Computed values

| Compound | Symmetry | Method | Remark | Energy of mixing ΔE_mix (reference states: Ni3AgCu2Sn2 and Ni3AgCo2Sn2, both in space group Pm) [meV per atom] |
|---|---|---|---|---|
| Ni6Ag2Co3CuSn4 | Cm | hybrid DFT (HSE06) | doubtful: it includes the strain energy of another functional's geometry | 5.343 |